Computed values

Q: What does HSE06 hybrid DFT give for BiLi2O4Sb [P2/m]?
A: The computed smallest direct gap is 1.984 eV.

Q: What does DFT-LDA give for Cd2In2S8Zn3 [F222] (-1.2% biaxial strain in the (001) plane)?
A: The computed smallest direct gap is 1.203 eV.

Task: estimate the r2SCAN meta-GGA result for ringwoodite (dimagnesium silicate).
Answer: computed smallest direct gap 5.966 eV
When Mg2SiO4 (forsterite, olivine, Pnma) is measured, the band gap is 8.8 eV (approximate).

Q: What does HSE06 hybrid DFT give for Ga2N4SiZn [Pmm2]?
A: The computed smallest direct gap is 2.486 eV.

Task: estimate the GW (G0W0@HSE06) result for tetragonal BaO2 [I4/mmm].
Answer: computed smallest direct gap 4.466 eV

Task: estimate the HSE06 hybrid DFT result for Ga3BiSeTe5 [Cm] (on the lattice of BiSb3SeTe5).
Answer: computed smallest direct gap 0.466 eV

Task: estimate the HSEsol+SOC result for H6LiRuTl [P312].
Answer: computed smallest direct gap 1.938 eV

Q: What does TM give for BaLi2Te2 [I4/mmm]?
A: The computed smallest direct gap is 1.224 eV.

Task: estimate the HSE06 hybrid DFT result for AgAl2Se3I [Cm].
Answer: computed smallest direct gap 2.494 eV and hole mass (harmonic mean over directions) 0.999 m_e

Q: What does WC give for SnGe2S6 [C2/c]?
A: The computed smallest direct gap is 1.846 eV.

Q: What does WC give for NbO6ScSr2 [C2/m]?
A: The computed smallest direct gap is 3.059 eV.

Task: estimate the HSE06 hybrid DFT result for Al3AsInP3 [Pmm2] (+1.5% biaxial strain in the (001) plane).
Answer: computed smallest direct gap 2.214 eV

Q: What does revPBE0+SOC give for S3SeTeZn5 [Imm2]?
A: The computed smallest direct gap is 2.545 eV.

Task: estimate the HSE06 hybrid DFT result for cadmium hafnate [R-3].
Answer: computed smallest direct gap 4.721 eV

Task: estimate the HSE06 hybrid DFT result for wurtzite AlP [P63mc].
Answer: computed smallest direct gap 3.257 eV
As measured, AlP (F-43m) has a smallest direct gap of 3.6 eV (298 K, at zone centre).

Task: estimate the PBE0 result for Al2S2Te [I4_1md].
Answer: computed smallest direct gap 4.388 eV